compound & system & functional & remark & base-10 logarithm of the gas permeability of that cell in mol/(m·s·Pa) at 25 °C in the dilute limit \\
\hline
a-SiOC (9 at.% C, H-free, Si42C10O64 supercell) & one H2O molecule, at one supercell's bottleneck, ringed by 7 Si, 2 C and 5 O atoms and centred 1.54 Å from the nearest atom of the empty host, with a closest H–O contact of 1.69 Å & transition-state theory on r²SCAN+rVV10 & not checked against measurements; the glass is a bond-switching model; may hold only below about 10^1 Pa; for the intact gas, which may also react with the glass; uncertain by an order of magnitude or more; a real film may be far more permeable & -30.1 \\